Relaxed structures from a DFT study of a Si vacancy near the interface of SiO2 on 4H-SiC(1-100)

They can include metastable forms and reference structures, such as a clean host or a free molecule. Learned potentials proposed many of the starting structures, and made any amorphous part.

A periodic cell (C80H4O69Si111, charge -4), relaxed in r2SCAN:
264
Lattice="12.3112 0 0 0 10.0772 0 -0.1149 0.7693 25.09" pbc="T T T"
Si 7.626 5.166 0.19
Si 4.531 5.278 0.179
C 7.763 7.072 0.2
C 1.49 7.186 0.233
C 4.607 7.194 0.152
H 3.037 10.033 0.173
Si 10.749 5.145 0.347
Si 1.478 5.293 0.318
C 10.745 7.038 0.367
C 6.077 4.577 1.041
Si 6.096 2.692 1.142
Si 3.028 2.782 1.129
C 9.156 4.542 1.113
Si 3.056 7.765 1.144
Si 6.164 7.773 1.067
Si 9.184 2.698 1.228
Si 12.293 2.651 1.163
C 12.296 4.537 1.161
C 3.034 4.678 1.174
Si 9.215 7.76 1.203
Si 12.279 7.762 1.193
C 3.043 9.632 1.195
C 12.232 9.64 1.19
C 6.168 9.656 1.158
C 9.193 9.655 1.176
Si 4.591 0.205 2.038
C 1.526 2.088 2.02
C 4.551 2.103 1.995
Si 1.5 0.196 2.054
Si 7.664 0.192 2.103
Si 10.722 0.189 2.109
C 7.634 2.088 2.059
C 10.741 2.084 2.067
C 6.148 7.118 2.848
Si 6.11 5.218 2.888
Si 9.179 5.215 2.92
C 3.051 7.139 2.913
C 9.206 7.112 2.938
C 12.281 7.105 2.936
Si 3.043 5.249 2.957
Si 12.275 5.203 2.952
Si 1.511 2.711 3.825
Si 4.569 2.713 3.813
Si 7.647 2.711 3.84
Si 10.736 2.707 3.848
C 1.498 4.599 3.815
C 4.584 4.602 3.794
C 7.65 4.597 3.781
C 10.72 4.594 3.809
Si 1.51 7.749 3.839
Si 7.662 7.738 3.828
Si 4.6 7.752 3.805
C 1.496 9.638 3.815
C 4.593 9.642 3.8
C 7.666 9.627 3.841
Si 10.742 7.734 3.851
C 10.731 9.624 3.851
Si 3.045 0.188 4.718
Si 6.12 0.191 4.73
Si 12.278 0.188 4.738
C 3.039 2.082 4.687
C 6.111 2.083 4.682
C 9.194 2.084 4.715
C 12.277 2.085 4.701
Si 9.196 0.186 4.754
Si 1.497 5.226 5.614
Si 4.584 5.222 5.611
Si 7.651 5.226 5.597
Si 10.723 5.227 5.619
C 1.501 7.123 5.595
C 4.594 7.124 5.567
C 7.664 7.12 5.58
C 10.736 7.119 5.605
C 3.018 4.604 6.45
C 6.138 4.601 6.44
Si 3.047 2.72 6.489
Si 6.108 2.721 6.482
Si 9.19 2.713 6.519
Si 12.274 2.712 6.5
C 9.191 4.6 6.489
C 12.257 4.599 6.481
Si 3.054 7.738 6.509
Si 6.127 7.74 6.504
Si 9.194 7.744 6.512
Si 12.275 7.743 6.516
C 3.038 9.626 6.469
C 6.129 9.628 6.474
C 9.201 9.636 6.506
C 12.273 9.634 6.493
C 1.492 2.082 7.348
C 4.583 2.059 7.306
C 7.649 2.088 7.363
C 10.742 2.091 7.388
Si 1.508 10.265 7.391
Si 4.584 10.271 7.369
Si 7.652 10.271 7.401
Si 10.742 10.271 7.41
C 6.138 7.118 8.24
Si 3.081 5.213 8.308
Si 6.064 5.215 8.29
Si 9.17 5.231 8.31
Si 12.261 5.225 8.295
C 3.055 7.12 8.26
C 9.197 7.127 8.271
C 12.264 7.121 8.277
C 4.577 4.541 8.973
Si 1.495 2.712 9.144
Si 4.585 2.765 9.1
C 1.475 4.59 9.132
C 7.628 4.606 9.145
C 1.496 9.628 9.15
C 4.593 9.639 9.101
Si 7.627 2.731 9.167
Si 10.742 2.72 9.202
C 10.72 4.609 9.199
Si 1.523 7.732 9.164
Si 4.621 7.716 9.208
Si 7.644 7.742 9.182
Si 10.723 7.747 9.19
C 7.662 9.638 9.156
C 10.747 9.64 9.172
C 3.042 2.049 9.91
C 6.096 2.106 10.009
C 9.187 2.075 10.012
Si 3.067 10.24 10.02
Si 6.103 10.293 10.037
C -0.024 2.102 10.101
Si -0.023 10.275 10.084
Si 9.198 10.274 10.057
Si 1.518 5.212 10.936
C 1.515 7.12 10.919
C 7.678 7.14 10.948
C 4.671 7.248 10.909
Si 7.565 5.223 10.96
Si 10.72 5.256 11.026
C 10.712 7.152 10.983
Si 3.032 2.766 11.604
Si 3.167 7.664 11.738
Si 9.194 2.693 11.788
Si 6.057 2.802 11.792
C 2.898 4.523 11.791
C 9.167 4.57 11.77
Si -0.016 7.754 11.789
Si 6.113 7.763 11.813
C 3.053 9.574 11.798
C 6.149 9.681 11.797
C 9.221 9.68 11.843
Si -0.007 2.769 11.935
C 12.238 4.662 11.928
Si 9.162 7.804 11.859
C -0.027 9.62 11.869
C 6.365 4.54 12.092
C 4.498 2.093 12.6
Si 4.579 10.292 12.642
C 1.588 2.021 12.654
C 7.625 2.084 12.676
C 10.731 2.082 12.699
Si 1.567 10.226 12.665
Si 7.641 10.326 12.689
Si 10.76 10.295 12.761
O 8.914 4.858 13.214
O 3.255 6.945 13.232
O 12.227 7.117 13.308
Si 3.015 5.323 13.362
O 6.361 7.486 13.482
O 8.973 7.536 13.506
Si 7.342 4.375 13.575
Si 0.124 5.516 13.594
H 10.643 2.475 13.72
O 2.082 2.477 13.973
O 7.486 2.758 13.988
Si 3.722 2.8 14.082
H 4.595 9.817 14.05
O 1.586 5.296 14.222
O 1.678 9.68 14.21
O 7.636 9.692 14.215
Si 7.641 8.063 14.305
O 3.982 4.409 14.362
O 10.835 9.836 14.363
O 11.418 5.124 14.82
O 6.909 5.064 14.988
O 4.139 2.075 15.472
Si 1.751 8.97 15.627
O 2.779 7.715 15.757
O 7.667 7.784 15.933
Si 11.199 9.412 15.867
O 0.232 8.504 15.998
Si 11.322 4.693 16.346
Si 6.148 5.137 16.379
O 5.097 6.386 16.412
O 11.023 3.1 16.461
O 9.971 8.695 16.62
O 2.277 10.073 16.73
O 11.526 0.608 16.816
Si 4.009 7.498 16.783
Si 4.186 2.841 16.871
O 5.491 3.764 16.948
O 2.962 3.88 17.13
O 10.064 5.423 17.059
O 4.636 9.005 17.074
O 0.406 4.935 17.197
Si 8.516 8.344 17.208
Si 11.709 2.035 17.454
O 7.309 5.306 17.482
O 0.944 2.426 17.728
Si 3.596 10.144 17.664
Si 1.528 3.938 17.831
O 4.17 1.568 17.909
Si 8.779 5.548 18.029
O 7.779 9.631 17.962
O 3.306 7.071 18.205
O 8.722 7.165 18.356
O 11.045 2.149 18.932
O 8.948 4.378 19.183
O 3.201 9.588 19.154
O 1.807 4.336 19.383
Si 3.354 8.012 19.514
Si 8.024 10.205 19.48
O 9.602 9.816 19.622
O 7.895 1.793 19.776
O 4.823 7.786 20.151
Si 8.576 3.252 20.313
O 11.708 8.167 20.332
O 2.1 7.605 20.438
Si 11.288 2.162 20.526
O 7.026 9.323 20.477
Si 10.685 9.381 20.732
Si 1.207 4.347 20.872
O 0.194 3.094 21.032
O 11.558 10.72 21.041
O 9.907 2.769 21.112
O 0.395 5.75 21.065
Si 0.631 7.356 21.054
Si 6.115 8.075 21.066
O 6.936 6.678 21.234
O 7.787 4.178 21.436
O 2.438 4.151 21.943
O 9.69 8.972 21.93
Si 7.806 5.651 22.157
O 9.248 6.431 22.326
O 5.494 8.344 22.53
O 0.637 7.92 22.554
Si 9.384 7.893 23.063
O 2.94 8.975 23.112
Si 2.74 4.518 23.496
Si 4.477 8.929 23.624
O 4.093 5.428 23.743
O 7.318 5.477 23.702
Si 1.41 8.798 23.654
O 0.765 10.31 23.681
O 4.973 10.496 23.729
O 7.646 0.898 23.857
O 10.491 0.868 23.885
O 1.454 5.435 23.894
O 8.005 8.236 23.887
H 10.692 5.515 24.02
O 10.662 8.127 24.033
Si 11.978 1.038 24.574
Si 6.172 1.117 24.567
Si 9.069 1.205 24.61
O 2.855 3.266 24.556
O 5.96 2.728 24.739
O -0.101 2.658 24.758
O 9.08 2.828 24.806

A periodic cell (C80H4O69Si111, charge -3, net moment 1 μB), relaxed in r2SCAN:
264
Lattice="12.3112 0 0 0 10.0772 0 -0.1149 0.7693 25.09" pbc="T T T"
C 4.61 7.2 0.148
Si 7.626 5.174 0.192
Si 4.532 5.285 0.173
C 7.764 7.079 0.202
C 1.492 7.192 0.231
H 3.039 10.04 0.168
Si 10.75 5.152 0.345
Si 1.48 5.3 0.313
C 10.746 7.044 0.366
C 6.076 4.584 1.044
Si 6.099 2.699 1.138
Si 3.03 2.79 1.123
C 9.157 4.55 1.116
Si 3.059 7.772 1.136
Si 6.166 7.781 1.062
Si 9.187 2.705 1.224
Si 12.296 2.659 1.158
C 12.298 4.545 1.161
C 3.036 4.685 1.173
Si 9.217 7.768 1.2
Si 12.282 7.769 1.187
C 3.046 9.64 1.191
C 12.236 9.647 1.187
C 6.171 9.664 1.155
C 9.196 9.663 1.173
Si 1.503 0.204 2.046
Si 4.594 0.213 2.03
C 1.529 2.096 2.019
C 4.554 2.111 1.994
Si 7.668 0.2 2.095
Si 10.725 0.196 2.102
C 7.637 2.096 2.058
C 10.744 2.091 2.065
C 6.151 7.127 2.848
Si 6.111 5.226 2.885
Si 9.181 5.223 2.917
Si 12.278 5.21 2.948
C 3.055 7.148 2.911
C 9.209 7.12 2.939
C 12.285 7.113 2.934
Si 3.045 5.258 2.951
Si 1.514 2.718 3.819
Si 4.573 2.722 3.806
Si 7.651 2.719 3.834
Si 10.74 2.714 3.842
C 1.502 4.607 3.816
C 4.585 4.611 3.796
C 7.65 4.606 3.785
C 10.723 4.602 3.808
Si 7.666 7.747 3.822
Si 10.747 7.742 3.846
Si 1.513 7.757 3.832
Si 4.604 7.762 3.797
C 1.501 9.646 3.812
C 7.672 9.636 3.838
C 10.736 9.632 3.848
C 4.598 9.651 3.797
Si 3.05 0.196 4.709
Si 6.127 0.201 4.718
Si 9.202 0.194 4.746
Si 12.282 0.194 4.73
C 3.043 2.091 4.686
C 6.116 2.094 4.68
C 9.198 2.092 4.714
C 12.281 2.092 4.699
Si 1.497 5.234 5.609
Si 4.585 5.232 5.604
Si 7.654 5.237 5.594
Si 10.725 5.235 5.611
C 1.507 7.131 5.595
C 4.598 7.134 5.566
C 7.67 7.13 5.582
C 10.742 7.127 5.605
C 6.136 4.614 6.447
Si 3.048 2.725 6.481
Si 6.117 2.732 6.473
Si 9.198 2.721 6.512
Si 12.277 2.716 6.492
C 3.018 4.611 6.457
C 9.194 4.609 6.488
C 12.258 4.605 6.48
Si 3.057 7.75 6.496
Si -0.031 7.751 6.513
Si 6.134 7.756 6.492
Si 9.202 7.754 6.508
C 3.048 9.638 6.467
C 6.138 9.643 6.467
C 9.21 9.644 6.502
C 12.279 9.639 6.489
C 1.495 2.08 7.343
C 4.59 2.081 7.307
C 7.656 2.1 7.361
C 10.747 2.097 7.389
Si 1.512 10.265 7.385
Si 4.596 10.287 7.355
Si 7.664 10.282 7.39
Si 10.75 10.275 7.405
C 6.143 7.141 8.242
Si 3.074 5.22 8.299
Si 6.068 5.236 8.283
Si 9.173 5.24 8.302
Si 12.252 5.233 8.281
C -0.035 7.129 8.281
C 3.062 7.132 8.259
C 9.206 7.136 8.274
C 4.576 4.586 9.009
Si 1.495 2.706 9.127
Si 4.595 2.792 9.086
C 1.457 4.576 9.129
C 7.629 4.622 9.142
C 1.51 9.634 9.149
C 4.61 9.664 9.094
C 7.677 9.653 9.149
Si 7.638 2.743 9.159
Si 10.747 2.722 9.198
C 10.718 4.614 9.2
Si 1.538 7.738 9.177
Si 4.617 7.769 9.158
Si 7.661 7.76 9.177
Si 10.736 7.754 9.194
C 10.758 9.644 9.172
C 3.058 2.103 9.895
C 6.102 2.126 10.003
C 9.193 2.085 10.015
Si 3.082 10.264 10.022
Si 6.124 10.314 10.021
C -0.018 2.098 10.104
Si -0.009 10.268 10.084
Si 9.214 10.282 10.053
Si 1.349 5.16 10.919
C 1.515 7.029 10.907
C 4.706 7.297 10.911
Si 7.566 5.237 10.95
Si 10.691 5.258 11.021
C 7.69 7.154 10.952
C 10.737 7.153 10.996
Si 3.071 2.822 11.588
Si 3.245 6.669 11.661
C 3.104 9.669 11.727
Si 9.204 2.694 11.792
Si 6.074 2.819 11.782
C 9.148 4.572 11.775
C 2.858 4.686 11.818
Si 0.031 7.741 11.808
C 6.168 9.698 11.777
C 9.237 9.686 11.839
Si -0.02 2.739 11.939
Si 6.168 7.809 11.852
Si 9.185 7.815 11.866
C 0.005 9.609 11.871
C 12.178 4.625 11.959
C 6.339 4.576 12.08
C 1.628 2.069 12.62
C 4.524 2.13 12.591
Si 1.637 10.215 12.616
Si 4.574 10.291 12.594
C 7.629 2.103 12.669
C 10.735 2.062 12.711
Si 7.66 10.34 12.684
Si 10.78 10.275 12.767
O 8.887 4.882 13.209
O 3.3 6.762 13.314
O -0.045 7.087 13.322
O 6.385 7.51 13.495
O 8.991 7.55 13.511
Si 7.319 4.397 13.579
Si 2.896 5.201 13.577
Si 0.041 5.486 13.634
H 10.654 2.453 13.734
O 2.108 2.473 13.961
O 7.472 2.778 13.976
H 4.611 9.857 14.015
Si 3.759 2.695 14.123
O 1.714 9.733 14.188
O 7.653 9.714 14.21
O 1.464 5.18 14.347
Si 7.67 8.086 14.325
O 3.945 4.308 14.444
O 10.832 9.818 14.362
O 11.308 5.133 14.833
O 6.87 5.071 14.986
O 4.164 1.991 15.514
Si 1.771 9.008 15.604
O 2.793 7.743 15.728
O 7.676 7.798 15.939
Si 11.203 9.403 15.872
O 0.255 8.525 15.965
Si 11.279 4.683 16.367
Si 6.126 5.14 16.392
O 5.074 6.387 16.404
O 10.993 3.088 16.462
O 9.987 8.664 16.623
O 2.285 10.092 16.727
O 11.505 0.603 16.817
Si 4.001 7.513 16.782
Si 4.178 2.818 16.894
O 5.469 3.76 16.942
O 2.935 3.844 17.11
O 10.04 5.416 17.095
O 4.635 9.012 17.088
O 0.385 4.922 17.179
Si 8.526 8.346 17.226
Si 11.679 2.028 17.464
O 7.29 5.313 17.484
O 0.914 2.418 17.732
Si 3.589 10.145 17.687
Si 1.506 3.926 17.827
O 4.161 1.568 17.953
O 7.79 9.64 17.956
Si 8.752 5.547 18.058
O 3.282 7.077 18.189
O 8.702 7.167 18.373
O 11.015 2.148 18.937
O 8.912 4.375 19.203
O 3.181 9.576 19.164
O 1.793 4.34 19.371
Si 3.341 7.999 19.515
Si 8.022 10.202 19.485
O 9.599 9.809 19.621
O 7.887 1.786 19.79
O 4.816 7.77 20.138
Si 8.56 3.244 20.335
O 11.703 8.163 20.334
O 2.093 7.584 20.441
Si 11.276 2.161 20.532
O 7.018 9.312 20.465
Si 10.681 9.378 20.735
Si 1.198 4.346 20.867
O 0.19 3.089 21.022
O 11.551 10.718 21.041
O 9.899 2.77 21.125
O 0.381 5.743 21.066
Si 0.622 7.349 21.057
Si 6.106 8.065 21.056
O 6.929 6.67 21.232
O 7.775 4.168 21.46
O 2.432 4.154 21.937
O 9.682 8.973 21.931
Si 7.797 5.648 22.163
O 9.238 6.43 22.333
O 5.487 8.343 22.518
O 0.634 7.918 22.555
Si 9.377 7.894 23.063
O 2.94 8.979 23.108
Si 2.74 4.521 23.488
Si 1.41 8.802 23.647
Si 4.478 8.933 23.615
O 4.093 5.432 23.741
O 7.308 5.483 23.709
O 0.767 10.315 23.677
O 4.976 10.499 23.725
O 7.649 0.907 23.853
O 10.494 0.876 23.881
O 1.455 5.439 23.893
O 7.999 8.243 23.89
H 10.692 5.515 24.021
O 10.656 8.131 24.033
Si 11.982 1.045 24.568
Si 6.175 1.123 24.56
Si 9.072 1.213 24.604
O 2.856 3.271 24.554
O 5.962 2.734 24.738
O -0.097 2.665 24.757
O 9.083 2.836 24.805

A periodic cell (C80H4O69Si111, charge -3, net moment 1 μB), relaxed in r2SCAN:
264
Lattice="12.3112 0 0 0 10.0772 0 -0.1149 0.7693 25.09" pbc="T T T"
C 4.615 7.193 0.145
Si 7.634 5.166 0.182
Si 4.538 5.278 0.171
C 7.771 7.072 0.194
C 1.498 7.185 0.227
H 3.044 10.032 0.166
Si 10.757 5.144 0.339
Si 1.486 5.293 0.309
C 10.752 7.037 0.361
C 6.084 4.577 1.037
Si 6.104 2.692 1.134
Si 3.036 2.782 1.12
C 9.163 4.541 1.109
Si 3.064 7.764 1.133
Si 6.172 7.773 1.056
Si 9.192 2.697 1.22
Si 12.301 2.651 1.154
C 12.304 4.537 1.156
C 3.042 4.678 1.169
Si 9.223 7.759 1.194
Si 12.287 7.761 1.183
C 3.051 9.632 1.189
C 12.24 9.64 1.184
C 6.176 9.656 1.151
C 9.2 9.654 1.17
Si 1.507 0.196 2.043
Si 4.599 0.204 2.027
C 1.534 2.088 2.016
C 4.559 2.103 1.991
Si 7.672 0.192 2.092
Si 10.73 0.188 2.099
C 7.642 2.088 2.055
C 10.749 2.083 2.061
C 6.156 7.118 2.841
Si 3.051 5.249 2.946
Si 6.118 5.217 2.877
Si 9.187 5.214 2.91
Si 12.283 5.202 2.943
C 3.059 7.139 2.907
C 9.214 7.111 2.933
C 12.289 7.104 2.93
Si 1.519 2.71 3.816
Si 4.577 2.713 3.802
Si 7.655 2.71 3.83
Si 10.744 2.706 3.838
C 1.507 4.598 3.811
C 4.591 4.602 3.789
C 7.657 4.597 3.777
C 10.729 4.594 3.804
Si 1.517 7.748 3.827
Si 7.67 7.737 3.815
Si 10.75 7.734 3.84
Si 4.608 7.752 3.791
C 1.504 9.637 3.809
C 4.601 9.641 3.794
C 7.674 9.626 3.836
C 10.739 9.624 3.845
Si 3.053 0.188 4.706
Si 6.128 0.191 4.717
Si 9.204 0.185 4.743
Si 12.285 0.187 4.726
C 3.048 2.082 4.684
C 6.118 2.083 4.679
C 9.202 2.083 4.71
C 12.285 2.084 4.696
Si 1.504 5.224 5.604
Si 4.592 5.221 5.597
Si 7.66 5.225 5.585
Si 10.732 5.226 5.606
C 1.509 7.122 5.589
C 4.601 7.124 5.56
C 7.673 7.119 5.573
C 10.744 7.118 5.599
C 3.027 4.602 6.448
C 6.145 4.6 6.435
Si -0.031 2.711 6.489
Si 3.052 2.717 6.479
Si 6.118 2.718 6.472
Si 9.2 2.712 6.507
C 9.2 4.599 6.481
C 12.265 4.599 6.476
Si -0.029 7.743 6.505
Si 3.058 7.739 6.489
Si 6.137 7.742 6.483
Si 9.203 7.744 6.5
C -0.031 9.633 6.487
C 3.047 9.629 6.465
C 6.135 9.63 6.47
C 9.209 9.635 6.499
C 1.498 2.081 7.344
C 4.59 2.066 7.314
C 7.658 2.087 7.358
C 10.75 2.09 7.383
Si 1.512 10.266 7.38
Si 4.591 10.271 7.359
Si 7.663 10.271 7.389
Si 10.75 10.27 7.4
C 3.058 7.121 8.249
C 6.15 7.118 8.23
Si 3.083 5.212 8.291
Si 6.08 5.213 8.269
Si 9.182 5.228 8.296
Si 12.267 5.223 8.283
C 9.204 7.126 8.264
C 12.272 7.12 8.272
C 4.588 4.571 8.989
Si 1.499 2.711 9.135
Si 4.592 2.776 9.098
C 1.482 4.59 9.127
C 7.639 4.606 9.134
Si 4.626 7.719 9.14
C 1.502 9.628 9.144
C 4.6 9.63 9.107
C 7.67 9.64 9.15
Si 7.639 2.729 9.155
Si 10.75 2.719 9.192
C 10.727 4.608 9.193
Si 1.522 7.736 9.154
Si 7.661 7.746 9.169
Si 10.73 7.747 9.181
C 10.755 9.638 9.166
C 3.051 2.052 9.907
C 6.102 2.108 10.003
C 9.195 2.076 10.007
Si 3.067 10.243 10.01
Si 6.117 10.295 10.025
Si 9.21 10.275 10.049
C -0.016 2.1 10.097
Si -0.019 10.275 10.078
Si 1.514 5.204 10.93
Si 7.585 5.218 10.942
C 1.513 7.116 10.915
C 7.692 7.137 10.943
C 4.674 7.299 10.913
Si 10.726 5.25 11.017
C 10.718 7.147 10.976
Si 3.036 2.766 11.601
Si 9.204 2.69 11.782
Si 6.056 2.807 11.78
C 2.907 4.531 11.781
C 9.171 4.565 11.766
Si 3.114 7.662 11.765
Si -0.021 7.753 11.789
Si 6.175 7.761 11.844
C 3.069 9.563 11.785
C 6.147 9.668 11.783
C 9.228 9.681 11.837
Si -0.003 2.763 11.93
C 12.243 4.656 11.925
Si 9.18 7.805 11.859
C -0.021 9.617 11.865
C 6.362 4.562 12.074
C 1.599 2.015 12.648
C 4.505 2.092 12.593
Si 4.588 10.291 12.641
C 7.622 2.092 12.659
C 10.736 2.08 12.698
Si 1.57 10.218 12.665
Si 7.652 10.327 12.681
Si 10.767 10.293 12.766
O 8.909 4.867 13.204
O 3.269 6.929 13.229
O 12.233 7.112 13.303
Si 3.009 5.304 13.368
O 6.389 7.488 13.492
O 8.991 7.541 13.504
Si 7.342 4.385 13.574
Si 0.119 5.509 13.596
H 10.651 2.476 13.719
O 2.095 2.469 13.965
O 7.478 2.764 13.969
H 4.606 9.812 14.045
Si 3.735 2.789 14.089
O 1.585 5.289 14.218
O 1.702 9.666 14.199
O 7.645 9.7 14.205
Si 7.673 8.072 14.323
O 3.99 4.4 14.351
O 10.842 9.828 14.359
O 11.415 5.116 14.814
O 6.899 5.07 14.976
O 4.16 2.069 15.471
Si 1.766 8.968 15.63
O 2.795 7.713 15.749
O 7.685 7.791 15.938
Si 11.21 9.41 15.87
O 0.245 8.504 15.985
Si 11.331 4.691 16.349
Si 6.157 5.139 16.384
O 5.107 6.387 16.408
O 11.029 3.098 16.458
O 9.983 8.692 16.618
O 2.291 10.076 16.721
O 11.54 0.611 16.804
Si 4.019 7.497 16.787
Si 4.199 2.837 16.875
O 5.503 3.762 16.941
O 2.973 3.874 17.116
O 10.079 5.429 17.06
O 4.646 9.004 17.07
O 0.423 4.934 17.181
Si 8.533 8.347 17.223
Si 11.718 2.035 17.454
O 7.332 5.306 17.467
O 0.954 2.426 17.718
Si 3.606 10.141 17.667
Si 1.54 3.936 17.825
O 4.182 1.564 17.908
Si 8.795 5.546 18.033
O 7.79 9.633 17.961
O 3.312 7.069 18.202
O 8.733 7.163 18.361
O 11.055 2.144 18.928
O 8.958 4.375 19.182
O 3.205 9.583 19.151
O 1.818 4.336 19.374
Si 3.361 8.008 19.517
Si 8.035 10.206 19.483
O 9.613 9.813 19.617
O 7.905 1.792 19.775
O 4.833 7.785 20.145
Si 8.587 3.25 20.314
O 11.716 8.162 20.327
O 2.107 7.6 20.438
Si 11.3 2.158 20.525
O 7.035 9.322 20.474
Si 10.695 9.378 20.729
Si 1.217 4.344 20.865
O 0.208 3.089 21.024
Si 0.637 7.351 21.049
O 11.568 10.716 21.039
O 9.919 2.768 21.11
O 0.402 5.744 21.058
Si 6.125 8.073 21.062
O 6.947 6.677 21.229
O 7.797 4.176 21.434
O 2.449 4.15 21.936
O 9.697 8.972 21.925
Si 7.815 5.649 22.152
O 9.256 6.428 22.327
O 5.504 8.342 22.525
O 0.641 7.914 22.551
Si 9.392 7.892 23.057
O 2.947 8.971 23.105
Si 2.75 4.515 23.487
Si 1.416 8.796 23.644
Si 4.484 8.928 23.614
O 4.102 5.425 23.738
O 7.324 5.475 23.698
O 0.774 10.308 23.675
O 4.977 10.496 23.725
O 7.653 0.898 23.85
O 10.499 0.868 23.879
O 1.463 5.431 23.889
O 8.013 8.238 23.884
H 10.701 5.508 24.015
O 10.669 8.127 24.03
Si 11.987 1.037 24.565
Si 6.179 1.117 24.557
Si 9.076 1.205 24.601
O 2.864 3.264 24.552
O 5.967 2.727 24.734
O -0.092 2.657 24.753
O 9.087 2.828 24.801
